trigonal CdGeN2 (space group P3m1), C at the N position (next to 1 Ge), with 25% carbon by PBE+rVV10L → density of states within about 0.4 eV of the Fermi level 0.222 states/eV per atom
trigonal SnSi3Ge4 (space group P3m1), neutral Sn self-interstitial, simulation box of 32 atoms by LDA → density of states within about 0.4 eV of the Fermi level 0.150 states/eV per atom
cubic SrNbO3 by PBEsol → density of states within about 0.4 eV of the Fermi level 0.235 states/eV per atom
monoclinic HfAl3 (space group C2/m) by PW91 → density of states within about 0.4 eV of the Fermi level 0.270 states/eV per atom